First-principles data

compound	symmetry	system	functional	remark	result
substrate-free ZrO<sub>2</sub> film 6 cation layers thick, cut parallel to the (001) plane of the monoclinic P21/c crystal	-	biaxially strained by +3%, no adsorbates	PBEsol on r²SCAN+rVV10 geometries	not checked against measurements	specific surface energy (mean of both faces, relative to the equally strained crystal) 1.53 J m-2; energy with respect to strain-free monoclinic bulk (P21/c) 537.8 meV per cation; bulk energy difference ΔE (equally strained parent crystal minus unstrained monoclinic P21/c) 84.4 meV per cation; abs. face-to-face vacuum-level offset 0.00 eV
wurtzite GaN	P6<sub>3</sub>mc	interstitial Cl diffusion, path: the lowest for long-range travel, charge +1	PBEsol	a rival form or path lies close; not checked against measurements	ΔV<sub>m</sub> (> 0 if the migration barrier rises under compression) 1.7 Å³; biaxial strain sensitivity of the activation energy for migration, (001) plane, tension positive -215 meV/%; lowest (signed) strain coefficient of the migration energy among orientations, under uniaxial tension along [100] -115 meV/%; upper limit over orientations of the slope of hopping barrier versus tensile strain, uniaxial loading along [100] 15 meV/%